DFT results

r2SCAN+rVV10 gives rearranged bare β-Si3N4(0001) after 3-for-1 replacement of nitrogen by bromine (2.7 N replaced per nm²) (lateral cell area of 1.50 nm²) (remark: a rebuilt layer, which a real surface needn't reach) a broken back-bond count per simulation cell of 6.